Formula & Case & Theory & Remark & Zero-point energy [eV] \\
\hline
gaseous SnH2(NMe2)2⁻ & doublet, anion of: bis(dimethylamido)dihydridotin & ωB97X-D3(BJ) & the ion is at best metastable & 4.713 \\
gaseous ZnF(OH)⁺ & doublet, cation of: fluoro(hydroxo)zinc & ωB97X-D3(BJ) & - & 0.346 \\